Simulation summary

trititanium pentoxide (Ti3O5) [Cmcm], (001) facet, 9.9 Å slab / DFT-PBE / E_vac − EF 3.00 eV
HfPdSi(010) surface [Pnma], 3.9 Å slab / DFT-PBE / E_vac − EF 4.49 eV
ordered Mo0.5W0.5Si2(100) surface [Cmmm], 9.0 Å slab / DFT (r2SCAN) / E_vac − EF 4.24 eV
tungsten digermanide (WGe2) [I4/mmm], (100) facet, 6.6 Å slab / r²SCAN+rVV10 / E_vac − EF 4.97 eV
carbon (C) [R-3m], two-dimensional structure, 3-layer / vdW-DF-cx / E_vac − EF 4.48 eV [observed: C (graphene): work function = 4.5 eV (monolayer, neutral graphene)]
rutile VO2 [P42/mnm], (001) surface, 7.0 Å film / DFT-PBEsol / E_vac − EF 4.71 eV [observed: VO2 (P21/c): work function = 4.81 eV]
IrCo2Pt(100) surface [I-4m2], 5.5 Å slab / DFT-PBEsol / E_vac − EF 5.21 eV
4H-silver(0001) surface [P6_3/mmc], 11.8 Å slab / DFT-PBEsol / E_vac − EF 4.69 eV [observed: Ag (phase not stated): work function = 4.5 eV (approximate value, before Cs deposition)]
CoAl6(010) surface [Immm], 9.4 Å slab / DFT (LDA) / E_vac − EF 4.31 eV
CoCuAl2 [P4/mmm], (110) surface, 6.1 Å film / DFT (r2SCAN) / E_vac − EF 4.81 eV
AlNbN2(11-20) surface [R-3m], 8.7 Å slab / r²SCAN+rVV10 / E_vac − EF 3.42 eV
SiTiN2(11-20) surface [R-3m], 6.9 Å slab / DFT (LDA) / E_vac − EF 4.39 eV
Bi4SSe5, Sn substituting for Bi (site 2 of 4) in a sheet, 1 in 8 / DFT-PBEsol (remark: doubtful) / E_vac − EF 5.23 eV
D019 yttrium trialuminide(0001) surface, 4.6 Å slab / DFT-PBEsol / E_vac − EF 3.67 eV
RbMoRuAs2(100) surface [I-4m2], 7.8 Å slab / DFT-PBE / E_vac − EF 3.78 eV
Mg2Sc [P63/mmc], (10-10) surface, 11.1 Å film / DFT (r2SCAN) / E_vac − EF 3.52 eV